DFT results

With r2SCAN, we obtain for orthorhombic AgYCaSe2S (space group Cmcm, No. 63) an electron density of states mass of 0.82 m_e, an effective density of conduction states at 300 K of 1.9e+19 per cm³, a distance to the next conduction band of 0.15 eV, a hole mass of 0.86 m_e, a hole density of states mass of 0.84 m_e and an effective density of valence states at 300 K of 1.9e+19 per cm³.
With r2SCAN+rVV10, we obtain for triclinic C6H10Cl2N2 (space group P-1, No. 2) an electron density of states mass of 5.3 m_e, an effective density of conduction states at 300 K of 3.1e+20 per cm³, a distance to the next conduction band of 0.22 eV, a hole mass of 15 m_e, a hole density of states mass of 15 m_e and an effective density of valence states at 300 K of 1.4e+21 per cm³.
Calculations on AuNp(PO4)2 (space group P-1) with r2SCAN yield an electron density of states mass of 6.8 m_e, an effective density of conduction states at 300 K of 4.4e+20 per cm³, a distance to the next conduction band of its spin of 0.01 eV, a distance to the conduction bottom of the other spin of 0.65 eV, a hole mass of 21 m_e and a hole density of states mass of 19 m_e.
With r2SCAN+rVV10, we obtain for monoclinic cadmium uranium bromide CdUBr6 (space group C2/m, No. 12) an electron density of states mass of 6.4 m_e, an effective density of conduction states at 300 K of 4.1e+20 per cm³, a distance to the next conduction band of its spin of 0.02 eV, a distance to the conduction bottom of the other spin of 0.87 eV, a hole mass of 10 m_e and a hole density of states mass of 5.3 m_e.
With r2SCAN, we obtain for orthorhombic scandium indium neptunium oxide ScIn2NpO8 (space group Cmmm, No. 65) an electron density of states mass of 27 m_e, an effective density of conduction states at 300 K of 3.6e+21 per cm³, a distance to the next conduction band of 0.46 eV, a hole mass of 1.1 m_e, a hole density of states mass of 4.2 m_e and an effective density of valence states at 300 K of 2.2e+20 per cm³.
With r2SCAN, we obtain for Hf3ZrO8 (space group P-1) an electron density of states mass of 2.2 m_e, an effective density of conduction states at 300 K of 8.4e+19 per cm³, a distance to the next conduction band of 0.27 eV, a hole mass of 2.5 m_e, a hole density of states mass of 3.8 m_e and an effective density of valence states at 300 K of 1.9e+20 per cm³.
With r2SCAN+rVV10, we obtain for Ag3(CO3)2 (space group P-1) an electron density of states mass of 2.8 m_e, an effective density of conduction states at 300 K of 1.2e+20 per cm³, a distance to the next conduction band of its spin of 1.63 eV, a hole mass of 1.7 m_e, a hole density of states mass of 5.8 m_e and an effective density of valence states at 300 K of 3.5e+20 per cm³.
Calculations on NiVO4 (space group Imma) with r2SCAN+U yield an electron density of states mass of 7.5 m_e, an effective density of conduction states at 300 K of 5.2e+20 per cm³, a distance to the next conduction band of its spin of 0.13 eV, a hole mass of 1.8 m_e, a hole density of states mass of 2.3 m_e and an effective density of valence states at 300 K of 8.5e+19 per cm³.
With r2SCAN, we obtain for tetragonal iron beryllium silicide FeBeSi (space group I4mm, No. 107) an electron density of states mass of 3.7 m_e, an effective density of conduction states at 300 K of 1.8e+20 per cm³, a distance to the next conduction band of 1.66 eV, a hole mass of 0.42 m_e, a hole density of states mass of 1.2 m_e and an effective density of valence states at 300 K of 3.2e+19 per cm³.
With r2SCAN+rVV10, we obtain for KSbSeS (space group C2) an electron density of states mass of 1.1 m_e, an effective density of conduction states at 300 K of 3e+19 per cm³, a distance to the next conduction band of 0.09 eV, a hole mass of 0.92 m_e, a hole density of states mass of 0.95 m_e and an effective density of valence states at 300 K of 2.3e+19 per cm³.
With r2SCAN+rVV10, we obtain for tetragonal Zn2AsI (space group I-42d, No. 122) an electron density of states mass of 0.14 m_e, an effective density of conduction states at 300 K of 1.3e+18 per cm³, a distance to the next conduction band of 0.70 eV, a hole mass of 0.58 m_e, a hole density of states mass of 2.0 m_e and an effective density of valence states at 300 K of 7.1e+19 per cm³.
With r2SCAN, we obtain for Ca2YBiO6 (space group R-3) an electron density of states mass of 0.67 m_e, an effective density of conduction states at 300 K of 1.4e+19 per cm³, a distance to the next conduction band of 2.86 eV, a hole mass of 2.5 m_e, a hole density of states mass of 6.2 m_e and an effective density of valence states at 300 K of 3.9e+20 per cm³.